- MoF<sub>6</sub> adsorbed on a-Si<sub>2</sub>N<sub>2</sub>O (1.7 NH<sub>2</sub> nm⁻², 3.4 OH nm⁻², 3.4 NH nm⁻²), coverage 0.85 per nm², intact: r²SCAN+rVV10 (remark: one small patch, and a learned potential made the glass; the surface is metastable, as it has a lower form) surface deformation energy 0.63 eV, energy cost of distorting the adsorbate from its free geometry to its adsorbed geometry 1.03 eV, interaction energy of the deformed adsorbate and surface -2.36 eV, adsorption energy contribution from nonlocal vdW correlation -0.27 eV
- gas-phase reaction CH3CH(CH3)NCH2 → CH3CHNCH2 + CH3: PBE0-D3(BJ) (remark: not checked against measurements) heat of reaction, ΔH, at 298 K 296.1 kJ mol⁻¹, ΔS<sub>rxn</sub> (298 K, 1 bar) 174 J/(mol K)
- the Wulff shape of cubic (fluorite, Fm-3m) CeO2, with water at a chemical potential of -1.5 eV from a free molecule's energy at 0 K, built from the faces (100), (110), (111): r²SCAN+rVV10 (remark: not checked against measurements) area share of the (111) faces 98 %, area share of the (100) faces 2 %, area share of the (110) faces 0.0 %
- non-crystalline InGaZnO<sub>4</sub> carrying 6.9 OH per nm² of surface, surface In atom (bonded to 4 O, and to O of the adsorbate; 1.4 Å below the adsorbate-free surface's top heavy atom) beside reacted CO2 (turned into CHO3 (with OH from the slab, on In and Zn)), coverage 0.86 per nm²: r²SCAN ΔSCF on r²SCAN+rVV10 geometries (remark: its lab check passed, but had no case like this; one small patch, and a learned potential made the glass; the surface is metastable, as it has a lower form; other products may be lower) In 3d5/2 CLS relative to the substrate component 0.84 eV, initial-state In 3d5/2 chemical shift referenced to the substrate signal 0.53 eV, core-hole screening contribution to the In 3d5/2 BE shift relative to the substrate signal 0.31 eV
- amorphous In-Ga-Zn oxide (In:Ga:Zn = 10:1:1), In atom (neighbours O at 2.19, 2.20, 2.21, 2.22, 2.24 and 2.33 Å; nearest metal Zn at 3.02 Å; 4.65 Å from the defect) at an O vacancy (charge +1; the missing O was bonded to 3 In and 1 Zn; nearest metals In at 2.2 Å, In at 2.2 Å, Zn at 2.7 Å, In at 2.8 Å and Zn at 3.7 Å): r²SCAN (remark: a learned potential made the glass; this form is never the stable one in HSE06) local s spin magnetization inside the PAW sphere 0.004 electrons, p-electron spin moment of the atom within its PAW sphere 0.004 electrons, local d spin magnetization in the PAW sphere 0.002 electrons
- wurtzite AlN with Ca on 33.3% of the cation sites and Ta on 16.7% of the cation sites, stress-free, one quasi-random Al24Ca16Ta8N48 cell, single domain: r²SCAN+rVV10 (remark: this method missed its lab check; functionals disagree widely) d<sub>33</sub>,f of a substrate-clamped film along the c axis 15.38 pm/V
- isolated Al atom on defective free-standing ML GaSe (one V_Se, upper face), where it lands from above, in a periodic sheet of 63 atoms: HSE06+rVV10 on r²SCAN+rVV10 geometries HOMO level, with the atom-side vacuum level as zero -5.57 eV, E<sub>LUMO</sub> − E<sub>vac</sub> (atom side) -4.23 eV
- a shorted capacitor of polar (Pca21) Hf0.5Zr0.5O2 (001) between CoAl(110) electrodes, 8 cation planes thick, ordered alloy, CsCl-type CoAl strained to fit the film, abrupt single-domain model, polarization counted from cubic fluorite, polarized from bottom to top, with one O moved from the film's outermost layer into the electrode at the bottom interface, one per 79 Å², neutral cell: PBEsol with a finer k-mesh on r²SCAN+rVV10 geometries (remark: not checked against measurements; the electrode is strained by up to 6.9%; an unfinished lab check has two electrodes in the wrong order) energy to remove that O from the film and insert it into the electrode 3.13 eV
- dissociation of adsorbed CNH<sub>2</sub> into adsorbed CNH and H on Cu(111): r²SCAN+rVV10//rev-vdW-DF2 (remark: not checked against measurements) ΔE<sub>rxn</sub> (species adsorbed separately) 0.02 eV
- non-crystalline Ta<sub>2</sub>O<sub>5</sub> with 4.7 surface OH groups per square nanometer, reaction O-[C3H9Si]* + Hf(NMe2)4 → O-Hf(NMe2)3* + [C3H9Si]NMe2 (Hf(NMe2)4 = tetrakis(dimethylamido)hafnium) at a full inhibitor layer of (dimethylamino)trimethylsilane (bound by SiMe3(NMe2) + H* → SiC3H9* + C2H7N; 3.9 per nm²), less one molecule per cell,, 1.27 nm² cell: ωB97M-V//r²SCAN+rVV10 (remark: not checked against measurements; from a constrained structure, not a true saddle; one patch of a glass that a learned potential made; the slab has a lower form) transition-state energy referenced to the reactants at infinite separation 0.95 eV, barrier height measured from the adsorbed state 1.62 eV
- COS/Si(100) adsorption system, bare p(2×2) substrate with buckled dimers, coverage 0.85 per nm², intact: ωB97M-V//r²SCAN+rVV10 (remark: the same calculation in r2SCAN+rVV10 missed its lab check; partly dissociated, with a bond stretched by over 18%) binding energy to the surface (negative if bound) -1.92 eV
- CaF2(111), ligand transfer F* + SiCl4 → Cl* + SiFCl3, which hands Cl to a top Ca atom (originally bonded to 7 F), 1.52 nm² cell: ωB97M-V//r²SCAN+rVV10 (remark: r2SCAN+rVV10 missed its lab check on barriers) barrier height measured from the adsorbed state 0.37 eV, energy of the TS referenced to the separated reactants -0.09 eV, reverse reaction barrier with an intermediate as the initial state 1.14 eV, effective activation energy E<sub>a</sub>,eff (largest uphill climb from any state to a later one, desorption included) 0.50 eV
- a-InGaO (In:Ga = 1:5), Ga atom (bonded to 4 O; 2.65 Å from the defect) at an O vacancy holding one H (charge +1; as H on metal; the missing O was bonded to 3 Ga; nearest metals Ga at 2.0 Å, Ga at 2.2 Å, Ga at 2.7 Å, Ga at 3.0 Å and Ga at 3.3 Å): r²SCAN (remark: such values missed their lab check; a learned potential made the glass; includes a lasting rearrangement of the glass; the sign means little, as η is near 1) ⁷¹Ga quadrupole coupling C_Q (eQV_zz/h) -14.2 MHz, quadrupolar asymmetry 0.91
- gaseous CF2BrI, name: bromodifluoroiodomethane: B2GP-PLYP-D3(BJ)//ωB97X-D3(BJ) (remark: not checked against measurements) EA_vert 0.37 eV, adiabatic electron affinity (AEA) 1.53 eV, vertical detachment energy of the anion 2.72 eV
- isolated system of one neutral phosphorus atom and one neutral barium atom, lowest electronic state found, classical scattering by the repulsive part of the potential, by centre-of-mass energy: scalar-relativistic Hartree-Fock (remark: not checked against measurements) transport cross section at 100 eV 4.83 Å², transport cross section at 300 eV 2.80 Å², transport cross section at 1000 eV 1.35 Å², transport cross section at 3000 eV 0.638 Å²
- non-crystalline SiO<sub>2</sub> with 4.1 surface OH groups per square nanometer, reaction O-H* + Ge2H6 → O-GeH2(GeH3)* + H2, 1.45 nm² cell, gas at 10 Pa: transition-state theory on rev-vdW-DF2//r²SCAN+rVV10 (remark: this method missed its lab check on sticking probabilities; one patch of a glass that a learned potential made; the slab has a lower form) activation energy for reaction out of the adsorbed state from the Arrhenius equation at 250 °C 1.58 eV, log10 of the rate constant from the adsorbed state in s⁻¹ at 250 °C -3.5, log10 of the rate constant of the reverse reaction in s⁻¹ at 250 °C -5.3, base-10 logarithm of the reactive sticking coefficient, 250 °C -15.2
- [As(C<sub>4</sub>H<sub>4</sub>O<sub>6</sub>)(OH)] dissolved in water, trigonal pyramidal, singlet, ligand bound by 1 alcohol O and 1 carboxyl O, protonated at alcohol O and carboxyl O; ligand, in any protonation state: L-tartrate: B3LYP-D4/C-PCM with 12 explicit outer waters mean bond length from As to the ligand's alcohol O 1.825 Å, avg. d(As–O_carboxyl) 1.919 angstrom, mean As–O(hydroxo) distance 1.785 angstrom, hydrogen-bond number N<sub>HB</sub> (donor: solute, acceptor: outer waters) 2, number of solute–outer water hydrogen bonds with the solute as acceptor 4
- clean TiN(100), MoOF4 adsorbed on a full inhibitor layer of butanethiol (bound by BuSH → C4H9S* + ½ H2; 5.6 per nm²), less one molecule per cell,, 1.78 nm² cell: transition-state theory on rev-vdW-DF2//r²SCAN+rVV10 (remark: not checked against measurements; it binds more strongly between the inhibitors; the adsorbed precursor is ionized, so this holds only at about one per cell; the reference layer relaxed to a lower form; with estimated vibrations) molecular desorption activation energy from the local Arrhenius slope at 400 °C 0.50 eV, log10 of the rate coefficient for molecular desorption in s⁻¹ at 250 °C 11.1, log10 of the rate coefficient for molecular desorption in s⁻¹ at 400 °C 12.2, log10 of the rate coefficient for molecular desorption in s⁻¹ at 550 °C 12.8
- wurtzite AlN with Mg on 12.5% of the cation sites and Zr on 12.5% of the cation sites, with the dopants filling whole columns along c, stress-free, Al36Mg6Zr6N48 cell: r²SCAN+rVV10 mean atomic charge of Al from Bader analysis 2.50 e, mean atomic charge of Zr from Bader analysis 2.31 e, mean atomic charge of Mg from Bader analysis 1.69 e, mean atomic charge of N from Bader analysis -2.37 e
- Langmuir–Hinshelwood step H<sub>2</sub>O* + Cl* → HCl* + OH* on the Si termination of RhSi(011) (structure type MnP, lattice constants b < a < c): rev-vdW-DF2 (remark: this method missed its lab check; a lower minimum lies just before the saddle; the top lies below the separated reactants or products) activation energy relative to the separately adsorbed reactants 0.42 eV
- gaseous NFCl2, name: dichlorofluoroamine: ωB97M-V//ωB97X-D3(BJ) (remark: not checked against measurements; spin-contaminated; not a one-electron transition, so may not be a spectrum's first strong band) vertical detachment energy (VDE) of the anion as a loosely bound fragment complex 3.66 eV
- the gas-phase dissociative ionization e⁻ + Zr(CH2SiMe3)Cl3 → Zr(CH2SiMe3)Cl2⁺ (rearranged) + Cl + 2 e⁻: ωB97M-V//ωB97X-D3(BJ) (remark: not checked against measurements) reaction threshold energy from thermochemistry at 0 K 11.06 eV
- V_O near the interface of SiO<sub>2</sub> on Si<sub>0.75</sub>Ge<sub>0.25</sub>(001), Si<sub>0.75</sub>Ge<sub>0.25</sub> lattice-matched in plane to Si, 2.0 Å into the amorphous SiO2 from interface 1, total charge 0, reaction: Si-Si + H2 → Si-H + H-Si: RPBE (remark: one path at one site in one model; may include a change elsewhere in the stack; the reactants have a lower arrangement; not checked against measurements) E<sub>IS</sub> relative to neutral site + H<sub>2</sub>(g) 0.58 eV
- loss of one I atom from adsorbed SiHI<sub>3</sub> to the surface, forming SiHI<sub>2</sub>* and I*, on Si-terminated TiSi<sub>2</sub> (C54) (111): RPBE//rev-vdW-DF2 (remark: not checked against measurements) ΔE<sub>rxn</sub> (species adsorbed separately) -1.02 eV